At the r2SCAN molecular dynamics level, a recoiling O atom in InGaZnO4 (layered, Ga/Zn-ordered structure, axes b < a < c, bonded to 2 Ga and 2 Zn, 182-atom cell at 0 K, kicked along [0.39 -1 -0.17], 62° from pointing at a bonded neighbour, on a line that passes 0.5 Å from the O atom 4.2 Å ahead, one trajectory after a recoil of 14.3 eV) (remark: may be off, as a trajectory didn't conserve energy well) shows a PKA displacement at t = 2.57 fs of 0.34 Å, a PKA displacement at t = 4.29 fs of 0.55 Å, a PKA displacement at t = 6.03 fs of 0.77 Å, a PKA displacement at t = 8.74 fs of 1.08 Å, a PKA displacement at t = 12.58 fs of 1.50 Å and a PKA displacement at t = 19.1 fs of 2.08 Å. According to r2SCAN molecular dynamics, a primary knock-on molybdenum atom in molybdenum(IV) sulfide (2H stacking, PKA with 6 bonded S, 150-atom cell, 0 K, lattice from r2SCAN+rVV10, launched along [-1 0.52 0.48 0.11] (36° from a bonded neighbour), path 0.9 Å from the Mo atom 3.0 Å in front, one trajectory with 32.6 eV recoil energy) has a PKA displacement at t = 69.84 fs of 2.42 Å, a PKA displacement at t = 102.45 fs of 2.62 Å, a PKA displacement at t = 152.5 fs of 3.21 Å, a PKA displacement at t = 226.63 fs of 3.73 Å, a PKA displacement at t = 340.13 fs of 3.15 Å and a PKA displacement at t = 510.38 fs of 3.65 Å.